At the optB86b-vdW level, Rb2TiP2 (Ibam) shows an E_form of -0.70 eV per atom.
According to r2SCAN+rVV10, Ta6S (P-1, #2) has an E_form of -0.33 eV per atom.
According to r²SCAN, RuIr (P-6m2) has an E_form of -0.03 eV per atom.
At the r²SCAN level, Pd8Ag (I4/mmm) shows an E_form of 0.00 eV per atom.
According to r²SCAN, Na3SmBr6 (R3, #146) has an E_form of -1.94 eV per atom.
According to HSE06+D3, BiInO4 (P2/c) has an E_form of -1.17 eV per atom.
According to HSE, CaIn2O4 (Pnma, #62) has an E_form of -2.04 eV per atom.
At the HSE level, La17LuSc6O36 (P1, #1) shows an E_form of -3.57 eV per atom.
According to r2SCAN+rVV10, GeO (P4/nmm) has an E_form of -1.13 eV per atom. Measurements on GeO (phase not stated) find a formation enthalpy of -261.9 kJ/mol (298.15 K, brown form).
According to r2SCAN+rVV10, Au3Pb2 (P-3m1, #164) has an E_form of 0.00 eV per atom.
According to r2SCAN+rVV10, InAl3Sb4 (P-43m, #215) has an E_form of -0.22 eV per atom.
At the r²SCAN level, SrSn (Cmcm) shows an E_form of -0.80 eV per atom.